DFT results

hybrid DFT (HSE06) run on FeMnPtPd2Ni3 (Pm), at 6 GPa (remark: doubtful: the cell isn't fully relaxed) finished: atomic volume = 13.3 Å³ per atom
rVV10 run on FeO6Pb2Sn (#146) (remark: doubtful) finished: atomic volume = 15.4 Å³ per atom
hybrid DFT (HSE06) run on Ca4Mg4Si3Ge (I4mm), +1% biaxial strain in the (001) plane finished: atomic volume = 23.8 Å³ per atom
DFT (PBEsol) run on C2CuNa (#123) finished: atomic volume = 17.0 Å³ per atom
DFT (PBEsol) run on CoIn4Ni8 (#12) finished: atomic volume = 13.2 Å³ per atom
DFT (r2SCAN) run on Cs3Na3Sb2 (#156) finished: atomic volume = 44.0 Å³ per atom
DFT (r2SCAN) run on Hf3Zr3RhSb2 (P-62m) finished: atomic volume = 21.4 Å³ per atom
DFT (PBEsol) run on La2Ni2O7 (#227) finished: atomic volume = 11.9 Å³ per atom